| Formula | Space group | Case | Method | Remark | Result |
|---|---|---|---|---|---|
| hexagonal InSb | P-6m2, #187 | - | LAK | - | density of states within about 0.2 eV of the Fermi level 0.500 states/eV per atom |
| rhombohedral CdIr4 | R-3m, #166 | +0.75% biaxial strain in the (0001) plane | PBEsol | - | density of states within about 0.2 eV of the Fermi level 0.909 states/eV per atom; energy relative to the unstrained cell 3.205 meV/atom; mean in-plane stress, positive in tension 4.578 GPa |
| orthorhombic Zr2CSi | Pmmn, #59 | - | r2SCAN+SOC | - | density of states within about 0.2 eV of the Fermi level 0.233 states/eV per atom |
| tetragonal RhLaGe3 | I4mm, #107 | +2.4% biaxial strain in the (110) plane | AM05 | - | density of states within about 0.2 eV of the Fermi level 0.322 states/eV per atom |
| hexagonal NbCrS4 | P-6m2, #187 | +1.2% biaxial strain in the (0001) plane | rVV10 | doubtful | density of states within about 0.2 eV of the Fermi level 0.560 states/eV per atom; energy relative to the unstrained cell 3.664 meV/atom; mean in-plane stress, positive in tension 2.582 GPa |
| orthorhombic Sn2NiAg5 | Pmm2, #25 | +0.8% uniaxial strain along [001] | RPBE | - | density of states within about 0.2 eV of the Fermi level 0.390 states/eV per atom; energy relative to the unstrained cell 0.285 meV/atom; uniaxial stress, positive in tension 0.445 GPa |
| orthorhombic NiCoW2 | Pmmm, #47 | - | RPBE | - | density of states within about 0.2 eV of the Fermi level 0.713 states/eV per atom; mean Fermi velocity 3.604 10⁵ m/s |
| Si5C3 | Cm | +2.25% shear strain between [001] and [010] | optB88-vdW | - | density of states within about 0.2 eV of the Fermi level 0.100 states/eV per atom; energy relative to the unstrained cell 2.550 meV/atom; shear stress 2.903 GPa |
| trigonal GaBAsSb | P3m1, #156 | - | PBEsol | - | density of states within about 0.2 eV of the Fermi level 0.406 states/eV per atom; mean Fermi velocity 8.395 10⁵ m/s |
| Li2AgIn | Fm-3m | - | r2SCAN | - | density of states within about 0.2 eV of the Fermi level 0.288 states/eV per atom; mean Fermi velocity 11.54 10⁵ m/s; shear modulus (Hill average) 19.12 GPa; Young's modulus (Hill average) 49.49 GPa; elastic constant C11 47.54 GPa; elastic constant C12 36.36 GPa |
| HfNbSe4 | P2/m | at 4 GPa | LDA | - | density of states within about 0.2 eV of the Fermi level 0.427 states/eV per atom |
| tetragonal HfCo2Si2 | I4/mmm, #139 | +2.4% biaxial strain in the (001) plane, other dimensions held | PBEsol | - | density of states within about 0.2 eV of the Fermi level 0.612 states/eV per atom; mean in-plane stress, positive in tension 9.763 GPa |
| monoclinic Mo2TiHfC4 | C2/m, #12 | - | PBE | - | density of states within about 0.2 eV of the Fermi level 0.338 states/eV per atom |
| VHfS4 | - | atomically thin sheet | LDA | - | density of states within about 0.2 eV of the Fermi level 0.554 states/eV per atom; spin polarisation near the Fermi level 53.25 %; largest spin moment on one atom 0.772 μB |
| Co2Al5 | C2/m | +2.4% biaxial strain in the (100) plane | LDA | - | density of states within about 0.2 eV of the Fermi level 0.442 states/eV per atom; energy relative to the unstrained cell 11.95 meV/atom; mean in-plane stress, positive in tension 5.740 GPa |
| Pd3Ag3Sn2 | Pmm2 | - | PBE | - | density of states within about 0.2 eV of the Fermi level 0.406 states/eV per atom |